Simulation summary

At the DD-r2SCAN level, an As-on-Hf substitution in monoclinic HfO₂ [P2₁/c, no. 14] (net spin 1 μB at charge -4 and 0 μB at charge -5) (remark: it has rearranged away from the named sites; one charge is never the lowest (negative U); such barriers missed their lab check, and real ones can be far lower) shows a classical e⁻ capture barrier (CCD curve crossing, q_initial = -4) of 0.10 eV and a Marcus barrier for electron capture in charge state -4 of 0.10 eV.

At the r2SCAN level, Sb on N's site in β-Si3N4 [P63/m] (on the N site with 3 Si neighbours at a mean 1.74 Å, net spin 1 μB at charge -1 and 0 μB at charge -2, in a metastable form at charge -2) (remark: it has rearranged away from the named sites; one charge is never the lowest (negative U); from an extrapolated curve; such barriers missed their lab check, and real ones can be far lower) shows a classical hole-capture energy barrier from the crossing of the configuration-coordinate curves, initial charge -2 of 1.13 eV.

At the HSE06 level, Cl on C's site in 4H-SiC [P63mc] (on the hexagonal site of C, net spin 1 μB at charge 0 and 0 μB at charge -1) (remark: such barriers missed their lab check, and real ones can be far lower) shows a classical e⁻ capture barrier (CCD curve crossing, q_initial = 0) of 0.01 eV and a Marcus barrier for electron capture in charge state 0 of 0.02 eV.

According to HISS, interstitial Os in diamond cubic Si [Fd-3m] (net spin 1 μB at charge +1 and 2 μB at charge 0) (remark: from an extrapolated curve; such barriers missed their lab check, and real ones can be far lower) has a classical hole-capture energy barrier from the crossing of the configuration-coordinate curves, initial charge 0 of 2.13 eV.

At the HISS level, a W-on-Ga substitution in ZnGaInO₄ [P2/m, no. 10] (with its cations ordered, net spin 0 μB at charge +3 and 1 μB at charge +2) (remark: from an extrapolated curve; such barriers missed their lab check, and real ones can be far lower) shows a classical e⁻ capture barrier (CCD curve crossing, q_initial = +3) of 0.01 eV.

According to HISS, a vacant Ga site neighboring a Sn-on-Ga substitution in wurtzite GaN [P6₃mc, no. 186] (net spin 3 μB at charge +1 and 2 μB at charge 0) (remark: the spin is unsure; from an extrapolated curve; such barriers missed their lab check, and real ones can be far lower) has a classical e⁻ capture barrier (CCD curve crossing, q_initial = +1) of 1.29 eV and a classical hole-capture energy barrier from the crossing of the configuration-coordinate curves, initial charge 0 of 0.14 eV.

According to r2SCAN, interstitial Cu in alpha-quartz SiO2 [P3221] (net spin 1 μB at charge 0 and 0 μB at charge -1, in a metastable form at charge 0) (remark: one charge is never the lowest (negative U); such barriers missed their lab check, and real ones can be far lower) has a classical e⁻ capture barrier (CCD curve crossing, q_initial = 0) of 2.00 eV, a Marcus barrier for electron capture in charge state 0 of 1.45 eV, a classical hole-capture energy barrier from the crossing of the configuration-coordinate curves, initial charge -1 of 1.54 eV and a Marcus barrier for valence-band hole capture by the -1 charge state of 0.83 eV.